According to DFT-PBEsol, a neutral O vacancy (site 2 of 2) in Mg2PbMnO6 (R3) (40-atom cell) has a cell spin magnetic moment of 12 μ_B and a largest local magnetic moment (spin contribution) of 2.477 μ_B.
At the DFT (LDA) level, orthorhombic strontium arsenide (Sr3As2) (Immm, #71) (remark: without LO-TO splitting) shows a top zone-centre optical mode of 169 cm-1.
According to DFT-HSE06, a (100)-oriented surface of tetragonal HfRuNiSi2 (I-4m2, #119) (5.7 Å thick film) has a D(E) averaged from about 0.2 eV below to about 0.2 eV above EF of 0.540 states/eV per atom.
According to DFT-r2SCAN, a sheet of SrPb2O2Cl2 (C2/m) (2 layers) has a calculated smallest valence-to-conduction band gap at the same k-point of 3.134 eV.